formula  symmetry  system  theory  remark  result
(001)-oriented Cu$_8$O$_7$ surface  Cm, monoclinic  O termination above O and 4 Cu  r²SCAN  -  work function 5.7 eV
(10$\bar{1}$1)-oriented Hf$_2$CN surface  R$\bar{3}$m, rhombohedral  N termination above Hf and, on the other side, Hf termination above C  r²SCAN  -  mean surface energy 2.89 J/m²; mean tensile surface stress averaged over directions -0.3 N/m
(001)-oriented Na$_4$AuTl surface  Fmmm, orthorhombic  a half-occupied layer of Na termination above Tl  r²SCAN  -  tensile surface stress averaged over directions 0.5 N/m
(001)-oriented SrMg$_2$O$_3$ surface  Immm, orthorhombic  Mg termination above O, from the bulk band edges  r²SCAN  -  ionization potential 4.6 eV
(10$\bar{1}$0)-oriented BaCuBi surface  P6$_3$/mmc, hexagonal  Cu (out of CuBi) termination above Bi (out of CuBi) and 2 Ba  r2SCAN+rVV10  -  outer atoms move out from slab middle (Cu) -0.47 Å
BiSe2  C2/m  Br on Se's site, site 4i at 0.31 0 0.38, in the growth that favours it most  r2SCAN+rVV10 with HSE06 band edges  -  formation energy with Fermi level at valence band top (charge +1) 0.02 eV; formation energy with Fermi level at valence band top (charge 0) 0.81 eV
(11$\bar{2}$2)-oriented SrPdTeO$_6$ surface  P312, trigonal  O termination above 2 O  r²SCAN  -  surface energy 1.2 J/m²
(101)-oriented MgPd$_5$Te surface  P4/mmm, tetragonal  Pd termination above Pd and MgTe  r²SCAN  -  work function 4.5 eV
γ-Ca$_3$(PO$_4$)$_2$  -  Na atom occupying a Ca lattice site (Na$_{\mathrm{Ca}}$), direct coordinates 0 0 0.2, Wyckoff symbol 6c  r2SCAN with HSE06 band edges  further charges may be stable  emission width at 300 K (electron capture at charge 0) 0.86 eV
(1$\bar{1}$0)-oriented Ba$_2$YMoO$_6$ surface  P$\bar{1}$, triclinic  O termination above YMoO$_2$, from the bulk band edges  r2SCAN+U  -  ionization potential 4.0 eV
ZnInON  Pmc21  (011) surface, ending in half a plane of O over In and, on the other side, ending in half a plane of O over Zn  r²SCAN  -  mean surface energy 1.51 J/m²; mean tensile surface stress averaged over directions 0.1 N/m
HfZrO$_4$  Pc, monoclinic  Sr–W defect pair (Sr$_{\mathrm{Hf}}$–W$_{\mathrm{Hf}}$), compositionally ordered alloy  PBE0  -  binding energy (positive if they attract) (Sr_Hf(-2) + W_Hf(+2) → Sr_Hf–W_Hf(0)) 0.89 eV; binding energy (positive if they attract) (Sr_Hf(-2) + W_Hf(+1) → Sr_Hf–W_Hf(-1)) 0.52 eV; binding energy (positive if they attract) (Sr_Hf(-2) + W_Hf(0) → Sr_Hf–W_Hf(-2)) 0.05 eV; binding energy (positive if they attract) (Sr_Hf(-2) + W_Hf(-1) → Sr_Hf–W_Hf(-3)) -0.15 eV
(001)-oriented V$_2$C surface  Pnma, orthorhombic  V termination above a half-occupied layer of V and C  r²SCAN  -  surface energy 3.5 J/m²
spinel ZnRh$_2$O$_4$  -  O vacancy (V$_{\mathrm{O}}$)  DD-RSH-CAM  -  transition level above valence band (0/-1) 2.88 eV; transition level below conduction band (0/-1) 0.80 eV; transition level above valence band (-1/-2) 3.03 eV; transition level below conduction band (-1/-2) 0.66 eV
KSrPO4  Pnma  (101) surface, ending in 2 O over K  r²SCAN  -  filled surface states above valence top 0.74 eV; empty surface states below conduction bottom 1.61 eV; tensile surface stress averaged over directions 0.6 N/m
Bi5Ga3Cl12  R-3c  (0001) surface, ending in Bi over 3 Cl  r2SCAN+rVV10  -  outer atoms move out from slab middle (Bi) -0.21 Å